{"compound": "SiGe (F-43m) with 6.25% of the Ge atoms replaced by Cd (1.5×10²¹ cm⁻³)", "system": "ordered-alloy model without spin-orbit coupling, periodic arrangement of neutral dopant atoms, undoped bulk r2SCAN cell dimensions", "method": "TASK on r2SCAN geometries", "remark": "not checked against measurements", "hole Fermi energy (E_v − E_F) with the acceptors replaced by host atoms and their holes compensated by jellium [eV]": 0.739}
{"compound": "bare Ru(0001)", "system": "band of the antisymmetric C-H stretch of CH3 bonded to Si (2 modes per cell) at the reacting site after the step SiHMe3 → SiMe3* + H*, 1.0 nm² cell", "method": "rev-vdW-DF2", "remark": "such values missed their lab check in r2SCAN+rVV10; the product may have lower forms", "intensity-weighted mean harmonic frequency [cm⁻¹]": 3005}
{"compound": "zinc blende SiGe", "space_group": "F4̄3m", "system": "S-on-Si substitution (S_Si), an ordered alloy, charge +1, spin 1/2, about Td symmetry, nucleus: Ge with 4 Si at 2.40 Å, 7.75 Å from the atom with the most spin, mean of 12 alike", "method": "r2SCAN on HSE06 geometries", "Voronoi spin population of the atom [electrons]": 0.003}
{"compound": "V_N near the Si₃N₄/GaN(11̄00) interface", "system": "site in the amorphous Si₃N₄ film, 1.3 Å off interface 2, CN = 3 (Si)", "method": "HSE06", "remark": "one site in one model; a metastable level; the defect moves or rebonds away from this site; not converged with the cell's size; this method missed its lab check", "vertical CTL from q = +3 to q = +2 with respect to the GaN VBM [eV]": 3.16, "reorganisation energy released in charge state +2 after vertical charge transition from +3 [eV]": 1.20, "vertical CTL from q = +2 to q = +3 with respect to the GaN VBM [eV]": 0.91, "reorganisation energy released in charge state +3 after vertical charge transition from +2 [eV]": 1.05, "ΔQ between the relaxed geometries of charge states +3 and +2 [amu^½ Å]": 2.2}
{"compound": "gas-phase abstraction Cu(iPr-amd) + O → Cu(CH₃CH(CH₂)NC(CH₃)NCH(CH₃)CH₃) + OH", "system": "iPr-amd: N,N'-diisopropylacetamidinate", "method": "ωB97M-V//ωB97X-D3(BJ)", "remark": "this method missed its lab check on transition metals' reaction enthalpies", "ΔH_rxn at 298 K [kJ mol⁻¹]": -31.9, "free enthalpy of reaction Δ_rG at 100 °C and 1 bar [kJ mol⁻¹]": -38.7, "free enthalpy of reaction Δ_rG at 200 °C and 1 bar [kJ mol⁻¹]": -40.8, "free enthalpy of reaction Δ_rG at 300 °C and 1 bar [kJ mol⁻¹]": -43.0, "free enthalpy of reaction Δ_rG at 400 °C and 1 bar [kJ mol⁻¹]": -45.3}
{"compound": "the aqueous cleavage of the Al-O bond of Al(OH)F(H2O)-OAl(OH)2(H2O) (a cluster model of Al2O3) by HF", "system": "3 further explicit waters, etchant at 1 mol/L, a path on which the metal first binds the new group", "method": "PBE0-D3(BJ)/SMD//B3LYP-D4", "remark": "this method missed its lab check; includes the metal's uptake of water; the metal may hold too few waters; forms with a further bridge, which can be much lower, were left out", "activation free energy from the separated reactants to the first transition state (Al–F bond formation) at 25 °C [kJ mol⁻¹]": 3.2}
{"compound": "*CH₃CH₂I → *CH₃CHI + *H over Ni(111)", "method": "rev-vdW-DF2", "remark": "this method missed its lab check; the path may rise further; only an estimate, as no saddle converged; a reactant or product has no intact minimum; further bonds break past the saddle", "energy barrier for the surface reaction from the adsorbed initial state [eV]": 0.29, "energy of the activated complex relative to the reactant in the gas phase [eV]": -0.81}
{"compound": "monoclinic Ga₂O₃", "system": "S-on-O substitution neighboring a S-on-O substitution (S_O–S_O), most stable configuration of each charge state", "method": "DD-r2SCAN", "remark": "the pair may not be bound; not checked against measurements", "relaxation volume in charge state 0 [Å³]": 22.1, "slope of the defect formation energy versus biaxial strain in the (001) plane (tensile positive) for charge state 0 [meV/%]": -235, "strain derivative of the defect formation energy under uniaxial tension along [100], charge state 0 [meV/%]": -3}
{"compound": "aluminum (110) (clean starting surface, added oxygen coverage 13.3 nm⁻²)", "system": "recoil ejection of O from the surface, PKA: outermost O with 2 O–Al bonds to the surface, direction: outward normal, cell: 0.90 nm², temperature: 0 K", "method": "r2SCAN molecular dynamics", "remark": "not checked against measurements", "outward kinetic energy of escaped oxygen (estimated, 10.72 eV recoil) [eV]": 0.28, "outward kinetic energy of escaped oxygen (estimated, 12.9 eV recoil) [eV]": 2.89}
{"compound": "silicon–carbon bond scission by the HF₂⁻ ion in water for SiC or SiCO modeled as the cluster Si(OH)₃-CH₂SiH₃", "system": "associative attack at 1 molar etchant, with 3 more water molecules included explicitly", "method": "ωB97M-V/SMD//B3LYP-D4", "remark": "this method missed its lab check", "Gibbs free energy of the reactant complex relative to the separated reactants at 25 °C [kJ mol⁻¹]": 10.4}
{"compound": "wurtzite InN", "space_group": "P6₃mc", "system": "Si-on-In substitution (Si_In), charge state +1, free-carrier scattering neglected, defect concentration 1 × 10²⁰ cm⁻³, directionally averaged", "method": "HSE06 (partly with r2SCAN force constants) + T-matrix and Boltzmann transport", "remark": "the same calculation in r2SCAN missed its lab check on dopants that give free carriers; the defect's scattering is probably a little low", "lattice thermal conductivity κ_L at 300 K including only the force-constant perturbation of the defect [W/(m·K)]": 79.3}
{"compound": "a single Bi adatom on monolayer MoSe2", "method": "transition-state theory on rev-vdW-DF2 with r2SCAN+rVV10's prefactor", "remark": "the same calculation in r2SCAN+rVV10 missed its lab check on barriers; a closer site of lower spin may have been missed; only a scale, as the barrier is under 3 kT", "single-path hopping rate in the most favourable direction at 25 °C [s⁻¹]": 9.7e+10, "single-path hopping rate in the most favourable direction at 100 °C [s⁻¹]": 1.3e+11, "single-path hopping rate in the most favourable direction at 250 °C [s⁻¹]": 1.9e+11, "single-path hopping rate in the most favourable direction at 400 °C [s⁻¹]": 2.4e+11}
{"compound": "initial intermediate in aqueous-phase Zr–O bond breaking by H₃PO₄ in the Zr(OH)₃–OZr(OH)₃ cluster model of ZrO₂", "system": "2 further explicit waters, etchant at 1 mol/L, a path on which the metal first binds the new group; at this point: with the bond whole and a new group other than water on the metal", "method": "B3LYP-D4/C-PCM", "length of the Zr–O bond to the leaving group [angstrom]": 2.014}
{"compound": "amorphous In-Zn oxide (In:Zn = 1:2)", "system": "In atom (bonded to 5 O; to 6 O without the defect; 2.28 Å from the defect) at an O vacancy holding one H (charge -1; as H on metal; the missing O was bonded to 1 In and 3 Zn; nearest metals Zn at 1.9 Å, Zn at 2.1 Å, In at 2.3 Å, Zn at 2.4 Å and Zn at 2.8 Å)", "method": "r2SCAN", "remark": "such values missed their lab check, which had only other elements; a learned potential made the glass; it may ionize in a larger cell; metals trap two of the electrons, and in HSE06 such forms are almost never as stable as charge +1", "C_Q (e²qQ/h) of ¹¹⁵In [MHz]": 316, "electric field gradient asymmetry parameter": 0.26}
{"compound": "the reaction Al(dmap)Cl* → AlCl* + dmap* on Al/Cu-terminated θ-CuAl2(101)", "system": "dmap: 1-dimethylamino-2-propoxide", "method": "RPBE//rev-vdW-DF2", "energy barrier for the surface reaction from the adsorbed initial state [eV]": 1.08}
{"compound": "bixbyite In2O3", "space_group": "Ia-3", "system": "Na on In's site, C2-symmetric In site, charge -2", "method": "PBEsol (partly with r2SCAN force constants) + T-matrix", "remark": "not checked against measurements; the defect's scattering is probably a little low; a charged defect's resonance can depend on the cell's size; the change in the bonds probably reaches beyond the atoms calculated", "lowest resonance frequency of phonon scattering from scattering phase shifts, sharp and broad resonances alike [THz]": 4.6}
{"compound": "HfZrO₄", "space_group": "Pc", "system": "Al-on-Zr substitution neighboring a Ta-on-Hf substitution (Al_Zr–Ta_Hf), polar orthorhombic phase, Hf and Zr in alternate (001) planes, charge -1, spin 1/2, about C1 symmetry, nucleus: O with 1 Ta at 2.01 Å, 1 Zr at 2.14 Å and 1 Hf at 2.16 Å, 2.01 Å from the atom with the most spin", "method": "HSE06", "Fermi contact hyperfine coupling a_iso of ¹⁷O [MHz]": 3.60, "anisotropic ¹⁷O hyperfine coupling constant b (A∥ = a + 2b) [MHz]": -2.79, "nuclear quadrupole coupling constant of ¹⁷O [MHz]": 1.89, "asymmetry parameter η": 0.88, "Voronoi spin population of the atom [electrons]": 0.028}
{"compound": "MgZnO₂", "space_group": "Pmc2₁", "system": "La-on-Zn substitution (La_Zn), ordered alloy", "method": "DD-RSH-CAM", "remark": "a further charge may be stable; this method missed its lab check", "q_max (stable charge states) [e]": 1, "q_min (lowest stable charge state) [e]": 0.00}
{"compound": "interstitial O near the interface of HfO2 on GaN(0001)", "system": "1.0 Å into the amorphous HfO2 from interface 1, the Ga face, (0001), of GaN against HfO2, bonded to 2 Ga + 1 N at charge +2, bonded to 1 Ga + 2 Hf at charge -2", "method": "HSE06", "remark": "one site in one model; its depth differs with its charge", "total spin magnetic moment (q = +1) [μB]": 1, "minimum bond length at the O atom (O–N bond), charge state +1 [angstrom]": 1.347, "q_IAO(O), charge state +1 [e]": -0.40, "maximum on-site spin moment from Hirshfeld partitioning, on N, charge state +1 [μB]": 0.65}
{"compound": "tetragonal SrTiO₃", "space_group": "I4/mcm", "system": "Ru-on-Ti substitution (Ru_Ti), charge 0, spin 1, about C1 symmetry, nucleus: O with 1 Ti at 1.94 Å, 1 Ru at 1.99 Å and 4 Sr at 2.72 to 2.78 Å, 1.99 Å from the atom with the most spin", "method": "PBEsol on HSE06 geometries", "remark": "some of the distortion may be the host's own", "Fermi contact hyperfine coupling a_iso of ¹⁷O [MHz]": -0.34, "anisotropic ¹⁷O hyperfine coupling constant b (A∥ = a + 2b) [MHz]": -4.30, "nuclear quadrupole coupling constant of ¹⁷O [MHz]": -3.76, "Voronoi spin population of the atom [electrons]": 0.059}
{"compound": "the gas-phase ligand exchange TiCpCl3 + Zn(C2H5)2 → Ti(C2H5)CpCl2 + Zn(C2H5)Cl", "method": "r2SCAN-D4//ωB97X-D3(BJ)", "remark": "not checked against measurements", "ΔH_rxn at 298 K [kJ mol⁻¹]": -3.9}
{"compound": "diamond-structure Ge (Fd-3m) in which S replaces 1.56% of the atoms (N_S = 6.8×10²⁰ cm⁻³)", "system": "periodic arrangement of neutral dopant atoms, undoped bulk r2SCAN cell dimensions, without spin-orbit coupling, E_CBM evaluated at L", "method": "r2SCAN", "remark": "not checked against measurements; the band edge that is followed isn't the host's outermost in this method; its carriers are neither clearly free nor bound", "calculated energy gap change due to doping, between the band edges of host character [eV]": -0.009}
{"compound": "a-InZnO (In:Zn = 5:1)", "system": "102 O atoms, quenched, defect-free, sample ID 4", "method": "HSE06 on r2SCAN geometries", "remark": "such values missed their lab check; a learned potential made the glass", "overall mean magnitude of the ¹⁷O NMR quadrupolar coupling C_Q [MHz]": 3.20, "average magnitude of C_Q(¹⁷O) for the 26 O atoms bonded to 3 metals [MHz]": 4.75, "average magnitude of C_Q(¹⁷O) for the 74 O atoms bonded to 4 metals [MHz]": 2.66}
{"compound": "regular As-As bond with added H and F near the interface of Al2O3 on As-terminated In0.5Ga0.5As(001)", "system": "1.2 Å beneath the top (001) surface of In₀.₅Ga₀.₅As, As-terminated, in contact with Al₂O₃, interface 1", "method": "TASK", "remark": "one site in one model; shallow levels aren't counted; includes a wider rearrangement of the stack", "stable charge state q for E_F anywhere in the In₀.₅Ga₀.₅As band gap [e]": 0.00}
{"compound": "o-phase Hf₀.₅Zr₀.₅O₂(100) on an amorphous SiO₂ layer", "system": "added Al atom (bonded to 4 O at 1.74 to 1.85 Å; 1.3 Å into the orthorhombic Hf0.5Zr0.5O2 from the interface) at an O vacancy with 2 Al in place of Hf and Zr beside it (charge 0; 1.1 Å into the orthorhombic Hf0.5Zr0.5O2 from the interface) in a stack", "method": "HSE06", "remark": "one small model of the interface; the alloy is an ordered stand-in", "net charge on Al from ground-state IAO population analysis [e]": 1.27}
{"compound": "amorphous indium gallium zinc oxide with an atomic ratio of In:Ga:Zn = 1:4:1", "system": "In atom (neighbours O at 2.03, 2.05, 2.07 and 2.07 Å; nearest metal Ga at 3.15 Å; 4.77 Å from the defect) at an O vacancy (charge +1; the missing O was bonded to 3 Ga; nearest metals Ga at 1.8 Å, Ga at 2.1 Å, Ga at 3.0 Å, Zn at 3.1 Å and Ga at 3.5 Å)", "method": "r2SCAN", "remark": "a learned potential made the glass; this form is never the stable one in HSE06", "s-projected atomic spin population (PAW sphere) [electrons]": 0.006, "spin-up minus spin-down p occupancy of the atom's PAW sphere [electrons]": 0.003, "n_d↑ − n_d↓ in the atom's PAW sphere [electrons]": 0.000}
{"compound": "gas-phase ion-pair formation e⁻ + AlMe2(NMe2) → AlMe2⁻ + NMe2⁺ (rearranged) + e⁻", "method": "r2SCAN-D4//ωB97X-D3(BJ)", "remark": "not checked against measurements", "thermochemical threshold E_th(0 K) [eV]": 9.05}
{"compound": "zinc blende ZnS", "system": "P-on-Zn substitution (P_Zn)", "method": "HSE06", "remark": "a charge may not be stable", "q_min (lowest stable charge state) [e]": -2}
{"compound": "gaseous Mo(NtBu)H", "system": "name: (tert-butylimido)hydridomolybdenum", "method": "binary-encounter-Bethe (BEB) theory on G0W0 levels//ωB97X-D3(BJ)", "remark": "not checked against measurements", "Maxwellian-averaged ionization rate coefficient at an electron temperature of 2 eV [m³/s]": 9.8e-16, "Maxwellian-averaged ionization rate coefficient at an electron temperature of 3 eV [m³/s]": 6.3e-15, "Maxwellian-averaged ionization rate coefficient at an electron temperature of 5 eV [m³/s]": 3.5e-14, "Maxwellian-averaged ionization rate coefficient at an electron temperature of 10 eV [m³/s]": 1.6e-13}
{"compound": "the aqueous cleavage of the Si-C bond of Si(OSiH3)2(OH)-CH3 (a cluster model of a low-k organosilicate) by water (helped by NH3)", "system": "3 further explicit waters, etchant at 1 mol/L, associative path", "method": "r2SCAN-D4/SMD//B3LYP-D4", "remark": "this method missed its lab check", "ΔG‡ at 25 °C (maximum rise in G from the reactants or any prior minimum) [kJ mol⁻¹]": 149.8, "log10(k_Eyring/s⁻¹) per bond at 25 °C with 1 mol/L etchant": -13.5}
{"compound": "amorphous indium gallium zinc oxide with an atomic ratio of In:Ga:Zn = 2:1:3", "system": "O atom (bonded to 2 In and 1 Zn; 3.75 Å from the defect) at an O vacancy holding two H (charge +2; as one H on metal and a hydroxyl; the missing O was bonded to 4 In; nearest metals In at 2.2 Å, In at 2.2 Å, In at 2.5 Å, Zn at 3.0 Å and In at 3.1 Å)", "method": "r2SCAN", "remark": "not checked against measurements; a learned potential made the glass; includes a lasting rearrangement of the glass; without the cell's charged background, about 0.2 eV higher per unit of positive charge; with the core hole its sign may differ", "initial-state O 1s core-level shift (CLS) from the mean O binding energy in the defect-free film [eV]": -0.31, "initial-state contribution to the O 1s binding energy shift, referenced to the same atom with no defect present [eV]": 0.20}
{"compound": "H-terminated Si(100)-(2×1) (one H per dimer atom)", "system": "etch step (*Si)2(*SiH)SiH + Br(g) → (*Si)2(*SiH)Si• + HBr(g) (Br• taking H), simulation box with 1.18 nm² in-plane area", "method": "HSE06-D3(BJ)//r2SCAN+rVV10 with a ωB97M-V cluster correction", "remark": "not checked against measurements; the product is barely a minimum; without the halogen atom's spin-orbit coupling", "reaction energy before product desorption (relative to isolated reactants) [eV]": -0.44}